{"formula": "Y2IrSi", "sg": "Amm2", "xc": "WC", "density of states within about 0.2 eV of the Fermi level [states/eV per atom]": 0.680, "mean Fermi velocity [10⁵ m/s]": 3.136}
{"formula": "Ti2IrSi5", "sg": "C222", "case": "at the lattice parameters of Ti2IrAl5", "xc": "DFT-r2SCAN", "density of states within about 0.2 eV of the Fermi level [states/eV per atom]": 0.529}
{"formula": "SrAl2GaGe", "sg": "Imm2", "xc": "DFT-PBEsol", "density of states within about 0.2 eV of the Fermi level [states/eV per atom]": 0.356, "shear modulus (Hill average) [GPa]": 27.35, "Young's modulus (Hill average) [GPa]": 70.80, "Drude plasma energy (mean over directions) [eV]": 4.921, "resistivity times mean free path, ρλ (mean over directions) [10⁻¹⁶ Ω m²]": 17.04, "Poisson's ratio (Hill average)": 0.294}
{"formula": "BaMgAu2", "sg": "R-3m", "xc": "BEEF-vdW", "density of states within about 0.2 eV of the Fermi level [states/eV per atom]": 0.493, "mean Fermi velocity [10⁵ m/s]": 6.265}
{"formula": "YAl", "sg": "Cmcm", "xc": "DFT-HSE06", "remark": "doubtful: it relaxed to a cell whose proportions differ from the given one's by over 8%", "density of states within about 0.2 eV of the Fermi level [states/eV per atom]": 0.788, "mean Fermi velocity [10⁵ m/s]": 3.852}
{"formula": "ZrRhPdAu", "sg": "Pmmm", "case": "+0.8% uniaxial strain along [010]", "xc": "DFT-HSE06", "density of states within about 0.2 eV of the Fermi level [states/eV per atom]": 0.132, "energy relative to the unstrained cell [meV/atom]": 0.656, "uniaxial stress, positive in tension [GPa]": 1.573}
{"formula": "NbMo2Si6", "sg": "C222", "case": "under biaxial strain of +1% in the (001) plane", "xc": "DFT-r2SCAN", "density of states within about 0.2 eV of the Fermi level [states/eV per atom]": 0.264, "energy relative to the unstrained cell [meV/atom]": 3.663, "mean in-plane stress, positive in tension [GPa]": 4.156}
{"formula": "Co3Al2Ge", "sg": "Cmmm", "xc": "r²SCAN+rVV10", "density of states within about 0.2 eV of the Fermi level [states/eV per atom]": 0.313, "spin polarisation near the Fermi level [%]": 42.57, "largest spin moment on one atom [μB]": 0.675}
{"formula": "L21 MnCo2Si", "case": "under biaxial strain of -0.5% in the (001) plane", "xc": "PBEsol+SOC", "density of states within about 0.2 eV of the Fermi level [states/eV per atom]": 0.302, "largest spin moment on one atom [μB]": 2.939, "largest orbital moment on one atom, in size [μB]": 0.027, "observed": "unstrained MnCo2Si (L21, Fm-3m): ordered moment = 3.6 μB (for Mn)"}
{"formula": "Hf2Se3Te", "sg": "P3m1", "case": "-2.25% [1-100] uniaxial strain", "xc": "DFT (LDA)", "density of states within about 0.2 eV of the Fermi level [states/eV per atom]": 0.197}
{"formula": "TiTaSnSe6", "sg": "P3m1", "case": "on the lattice of HfTaSnSe6", "xc": "rVV10", "density of states within about 0.2 eV of the Fermi level [states/eV per atom]": 0.411}
{"formula": "BaLiCuSi", "sg": "R3m", "case": "at the lattice parameters of BaPdCuSi", "xc": "r²SCAN+SOC", "density of states within about 0.2 eV of the Fermi level [states/eV per atom]": 0.365, "mean Fermi velocity [10⁵ m/s]": 4.828}
{"formula": "La2RuCuZn4", "sg": "Amm2", "xc": "DFT-HSE06", "density of states within about 0.2 eV of the Fermi level [states/eV per atom]": 0.412}
{"formula": "VW", "sg": "Fd-3m", "case": "at the lattice parameters of TaW", "xc": "DFT (LDA)", "density of states within about 0.2 eV of the Fermi level [states/eV per atom]": 1.078, "mean Fermi velocity [10⁵ m/s]": 4.432}
{"formula": "CuAlTe2", "sg": "R3m", "case": "uniaxially strained by +4.5% along [1-100], zero transverse strain", "xc": "r²SCAN-L", "density of states within about 0.2 eV of the Fermi level [states/eV per atom]": 0.100, "energy relative to the unstrained cell [meV/atom]": 13.67, "uniaxial stress, positive in tension [GPa]": 3.546}
{"formula": "Cd4LaY", "sg": "F-43m", "xc": "DFT-r2SCAN", "density of states within about 0.2 eV of the Fermi level [states/eV per atom]": 0.718, "Drude plasma energy (mean over directions) [eV]": 3.730, "resistivity times mean free path, ρλ (mean over directions) [10⁻¹⁶ Ω m²]": 16.20}
{"formula": "ZnSn4SeTe4", "sg": "I4mm", "xc": "DFT-PBEsol", "density of states within about 0.2 eV of the Fermi level [states/eV per atom]": 0.165}
{"formula": "CaFe2Al3", "sg": "P4/mmm", "case": "[110], [001] shear strain component = +1.12%", "xc": "DFT (LDA)", "density of states within about 0.2 eV of the Fermi level [states/eV per atom]": 1.088, "spin polarisation near the Fermi level [%]": -37.89, "largest spin moment on one atom [μB]": 1.340}
{"formula": "LaAu5", "sg": "P6/mmm", "xc": "WC", "density of states within about 0.2 eV of the Fermi level [states/eV per atom]": 0.538}
{"formula": "Pt3Rh", "sg": "P-6m2", "xc": "r²SCAN+rVV10", "density of states within about 0.2 eV of the Fermi level [states/eV per atom]": 1.801, "mean Fermi velocity [10⁵ m/s]": 3.041}
{"formula": "Ga4NAs2P", "sg": "P3m1", "xc": "DFT-r2SCAN", "density of states within about 0.2 eV of the Fermi level [states/eV per atom]": 0.056}
{"formula": "ZrGe", "sg": "Cmcm", "case": "under biaxial strain of -3% in the (001) plane", "xc": "SCAN", "density of states within about 0.2 eV of the Fermi level [states/eV per atom]": 0.299, "mean Fermi velocity [10⁵ m/s]": 4.650, "energy relative to the unstrained cell [meV/atom]": 25.90, "mean in-plane stress, positive in tension [GPa]": -7.560}
{"formula": "NbW3", "sg": "Immm", "case": "external pressure of 4 GPa", "xc": "DFT-HSE06", "density of states within about 0.2 eV of the Fermi level [states/eV per atom]": 0.302, "mean Fermi velocity [10⁵ m/s]": 9.161}
{"formula": "ZnPtAs", "sg": "F-43m", "xc": "DFT-r2SCAN", "density of states within about 0.2 eV of the Fermi level [states/eV per atom]": 0.370, "mean Fermi velocity [10⁵ m/s]": 8.060, "Drude plasma energy (mean over directions) [eV]": 6.274, "resistivity times mean free path, ρλ (mean over directions) [10⁻¹⁶ Ω m²]": 10.89}